With r2SCAN+rVV10, we obtain for a free-standing (001) slab of tetragonal (P42/nmc) Hf₀.₅Zr₀.₅O₂ with 6 cation layers (indices based on a 3.6 × 3.6 × 5.2 Å unit cell, layered Hf/Zr ordering, 2 adsorbed H₂O per face, 26 Å² surface cell) (remark: this method missed its lab check; it may have no barrier to the lower form; only metastable) an E_surf (mean of both faces, relative to the crystal and free H2O at 0 K) of -0.1 J m⁻² and an average adsorption energy E_ads per H₂O molecule, referenced to the clean slab (negative if favourable) of -1.450 eV. With r2SCAN+rVV10, we obtain for a freestanding (111)-oriented ZrO₂ thin film 4 cation layers thick, cut from the ferroelectric orthorhombic Pca2_1 phase (P ∥ c, F⁻(ads) on the P+ face and substitutional F_O on the P− face, 1 of each per 46 Å² cell) (remark: not checked against measurements) an E_surf (mean of both faces, relative to the crystal and free HF and H2O at 0 K) of 1.0 J m⁻², an energy with respect to the bulk monoclinic (P21/c) phase and isolated HF and H₂O molecules at 0 K of 390.1 meV per cation, a polymorph energy of the bulk from which the slab was cut, measured from the monoclinic (P21/c) bulk of 34.8 meV per cation, a ΔE per added surface charge pair vs. the bare slab (HF consumed, H₂O released, ΔE < 0 is favorable) of -3.204 eV, a vacuum level difference between the polar faces (positive minus negative) of 0.30 eV and an ionisation energy change ΔIE from the bare film (bulk band-edge reference, two-face average) of -0.04 eV. Calculations on a free-standing (101) slab of tetragonal (P42/nmc) HfO₂ with 5 cation layers (orientation given for a 3.6 × 3.6 × 5.2 Å bulk cell, 1×2 slab cell, adsorbate-free) with PBEsol on r2SCAN+rVV10 geometries (remark: not checked against measurements; it may have no barrier to the lower form; only metastable) yield an E_surf (mean of both faces) of 1.2 J m⁻², an E_rel (reference: bulk monoclinic P21/c) of 476.3 meV per cation and a magnitude of the vacuum potential step across the slab of 0.01 eV.